When a surface Cu atom (bonded to 9 Cu, and to As of the adsorbate; level with the adsorbate-free surface's top heavy atom; one of 3 alike) beside reacted AsCl3 (split into As (on Cu) and 3 × Cl (on Cu)) on uncovered (111) face of copper (at a coverage of 1.14/nm²) is calculated with r2SCAN ΔSCF on r2SCAN+rVV10 geometries (remark: its lab check passed, but had no case like this; other products may be lower), the core-level Cu 2p3/2 binding energy (from the Fermi level, calibrated to one measured line) is 932.91 eV, the core-level Cu 2p3/2 binding-energy shift (relative to the substrate's own line) is 0.10 eV, the initial-state part of the Cu 2p3/2 shift (relative to the substrate's own line) is 0.20 eV and the final-state (screening) part of the Cu 2p3/2 shift (relative to the substrate's own line) is -0.10 eV.